With ωB97M-V/SMD//B3LYP-D4 with no outer waters, we obtain for the octahedral-to-trigonal-bipyramidal coordination change from singlet [Mg(NH3)(OH)(H2O)4]⁺ to singlet [Mg(NH3)(OH)(H2O)3]⁺ in water (liquid water as the balancing species) (remark: not checked against measurements) a standard-state Gibbs free energy change (25 °C) of 9.2 kJ/mol. Calculations on the reaction 3 Ir(CH2CHCH2)(CO)3(g) + 5 SiH4(g) → Ir3Si5(s) + 3 CH3CHCH2(g) + 9 CO(g) + 17/2 H2(g) with ωB97M-V with measured sublimation enthalpies and rev-vdW-DF2's formation energy of the solid (remark: this method missed its lab check) yield a ΔH_298K for the reaction of -4.05 eV. With LAK on r²SCAN geometries, we obtain for an O atom (bonded to 1 In, 1 Ga and 1 Zn at 1.82 to 2.16 Å) in amorphous 1:1:4 indium-gallium-zinc oxide (pristine structure from quench run 3) (remark: such values missed their lab check; a learned potential made the glass; the sign means little, as η is near 1) a nuclear quadrupole coupling constant C_Q of ¹⁷O of 4.45 MHz. Calculations on the gas-phase reaction HfI4 + cyclo[OSiH2OSiH2OSiH2OSiH2] → Hf(OSiH2OSiH2OSiH2OSiH2I)I3 (second reactant: a molecular model of a siloxane ring of four Si; surface modeled: silica) with transition-state theory with Eckart tunneling on ωB97M-V//ωB97X-D3(BJ) (remark: not checked against measurements; another of the model's groups binds in the highest saddle, which may lie too low) yield a log10(k_∞/cm³ molecule⁻¹ s⁻¹) at 100 °C of -21.5, a log10(k_∞/cm³ molecule⁻¹ s⁻¹) at 200 °C of -20.3, a log10(k_∞/cm³ molecule⁻¹ s⁻¹) at 300 °C of -19.5 and a log10(k_∞/cm³ molecule⁻¹ s⁻¹) at 400 °C of -18.9. Calculations on vanadium pentafluoride (space group #62) with rev-vdW-DF2 (remark: not checked against measurements; has imaginary modes) yield an enthalpy of formation at 298 K from solid V and F2 gas at 1 bar (harmonic approximation) of -2.763 eV per atom. With PBE0-D3(BJ)//ωB97X-D3(BJ), we obtain for the gas-phase dissociative ionization e⁻ + nBuNH2 → CH3CH2CH2CHNH2 + H⁺ + 2 e⁻ (parent molecule: butylamine) a 0 K thermochemical threshold energy of 17.35 eV. With transition-state theory on r²SCAN+rVV10, we obtain for the reaction [CHO2]* + HfCl4 → Cl* + [CHO2]HfCl3 at a full inhibitor layer of HCOOH (bound by HCOOH + OH* → CHO2* + H2O; 4.1 per nm²) on OH-terminated amorphous SiO2 (4.1 OH nm⁻²) (at a gas pressure of 10 Pa, in a 1.45 nm² simulation cell) (remark: not checked against measurements; from a constrained structure, not a true saddle; one patch of a glass that a learned potential made; the slab has a lower form; with estimated vibrations) a log10 of the site-normalised net rate (s⁻¹) at 150 °C, parallel reactions not considered of -3.0, a log10 of the site-normalised net rate (s⁻¹) at 250 °C, parallel reactions not considered of -1.3 and a log10 of the site-normalised net rate (s⁻¹) at 350 °C, parallel reactions not considered of -1.2. With HSE06, we obtain for interstitial Ta in 4H-silicon carbide (most favourable atomic arrangement for each defect charge) (remark: not checked against measurements) a relaxation volume ΔV_rel of the +1 charge state, Fermi energy at the valence band edge of 18.1 Å^3, a relaxation volume in charge state +1 with the Fermi level at the conduction band minimum of 18.5 Å^3, a formation energy shift per percent of tensile biaxial (001) strain, q = +1, at E_F = E_V of -485 meV/%, a minimum ∂E_form/∂ε over orientations, uniaxial tension along [100] with lateral relaxation, charge state +1, Fermi level at E_v of -196 meV/% and a max. dE_f/dε over orientations (uniaxial stress ∥ [100], tensile ε > 0, q = +1, E_F = E_VBM) of -183 meV/%.